Pb5Zr4TiO15 (Cm)
functional: r²SCAN
largest thickness-shear coupling k²: 46.4 %
maximum e$_{31}$,f: 5.01 C m⁻²
energy harvesting figure of merit in the optimum orientation: 41.5 GPa

delta-tantalum oxynitride
functional: r²SCAN
largest thickness-shear coupling k²: 15.2 %
maximum e$_{31}$,f: 1.71 C m⁻²
energy harvesting figure of merit in the optimum orientation: 9.7 GPa

orthorhombic ordered Mg$_{0.5}$Hg$_{0.5}$Te (Pmn2$_1$, #31)
functional: r2SCAN+rVV10 and r2SCAN
largest thickness-shear coupling k²: 0.9 %
maximum e$_{31}$,f: 0.20 C m⁻²
energy harvesting figure of merit in the optimum orientation: 0.37 GPa

triclinic NiV$_3$O$_8$ (P1, #1)
functional: r2SCAN+U and HSE06
largest thickness-shear coupling k²: 1.9 %
maximum e$_{31}$,f: 0.77 C m⁻²
energy harvesting figure of merit in the optimum orientation: 3.9 GPa

orthorhombic Ba$_2$MgZrS$_5$ (Cmc2$_1$, #36)
functional: r2SCAN+rVV10 and r2SCAN
largest thickness-shear coupling k²: 1.1 %
maximum e$_{31}$,f: 0.37 C m⁻²
energy harvesting figure of merit in the optimum orientation: 1.1 GPa

pharmacolite (CaHAsO$_4$·2H$_2$O)
functional: r2SCAN+rVV10 and r2SCAN
largest thickness-shear coupling k²: 3.4 %
maximum e$_{31}$,f: 0.26 C m⁻²
energy harvesting figure of merit in the optimum orientation: 1.1 GPa

3R-molybdenum ditelluride
functional: r2SCAN+rVV10 and r2SCAN
largest thickness-shear coupling k²: 4.3 %
maximum e$_{31}$,f: 0.77 C m⁻²
energy harvesting figure of merit in the optimum orientation: 3.3 GPa

Ba2CuSi2O7 (P-421m)
functional: r2SCAN and HSE06
largest thickness-shear coupling k²: 1.3 %
maximum e$_{31}$,f: 0.21 C m⁻²
energy harvesting figure of merit in the optimum orientation: 0.6 GPa